{"compound": "ordered Cs0.5Rb0.5Cl4", "space_group": "No. 7", "method": "DFT (PBE)", "maximum first-shell Cs–neighbour separation r_max [Å]": 4.382}
{"compound": "ordered Cd0.25Zn0.75O", "space_group": "No. 156", "method": "DFT (PBEsol)", "G_VRH [GPa]": 30.85, "Hill-averaged Young's modulus [GPa]": 85.79, "single-crystal elastic constant C11 [GPa]": 169.8, "single-crystal elastic constant C12 [GPa]": 105.6, "single-crystal elastic constant C13 [GPa]": 104.0, "single-crystal elastic constant C33 [GPa]": 215.2}
{"compound": "Ge3NiPd5", "space_group": "No. 38", "system": "-1.6% biaxial strain in the (001) plane", "method": "SevenNet-l3i5 (machine-learned potential)", "elastic strain energy [meV/atom]": 2.983, "average in-plane stress (tensile positive) [GPa]": -1.993}
{"compound": "ordered HfSn0.5Ge0.5O4", "space_group": "No. 3", "method": "DFT (PBEsol)", "V/N [Å³ per atom]": 13}